Calculated properties

We ran HSE06 on BiCl6CsMn (space group P312) and found that its calculated bandgap energy is 4.62 eV. When AsOF (space group P21) (started as P1) is calculated with SevenNet-0+D3(BJ) (machine-learned potential), the G_VRH is 8.81 GPa, the polycrystalline Young's modulus (Hill) is 21.55 GPa, the energy difference ΔE with respect to the P21 phase is 0.00 meV atom⁻¹ and the Poisson's ratio νH in the Hill approximation is 0.223. We ran r2SCAN on Co2Fe2Pd (space group C2/m) and found that its electronic density of states near the Fermi level (within about 0.2 eV) is 0.591 states/eV per atom, its spin polarisation near the Fermi level is -60.46 % and its maximum site-projected spin moment is 2.928 Bohr magnetons. When 1T-S2Ta (-0.75% uniaxial strain parallel to [11-20]) is calculated with HSE06+D3(BJ), the calculated bandgap energy is 0.00 eV. We ran Stillinger-Weber (force field) on Cd3Zn2Se4Te (space group Imm2) and found that its B0 is 59 GPa. We ran PBEsol on O3Ru (space group R-3c) and found that its mean atomic volume is 10.9 Å^3/atom. When Nb2Pt2Se5Te3 (space group Pm) is calculated with rev-vdW-DF2, the mean atomic volume is 23.1 Å^3/atom. We ran r2SCAN on Ni2P2Sr (space group I4/mmm) and found that its lattice parameter a is 3.886 angstrom, its c-axis length is 11.13 angstrom, its mass per unit volume is 5.275 g cm⁻³, its average nearest-neighbour interatomic distance is 2.429 angstrom, its distance from phosphorus to the closest atom in its first coordination shell is 2.230 angstrom and its distance from P to its farthest first-shell neighbor is 2.230 angstrom.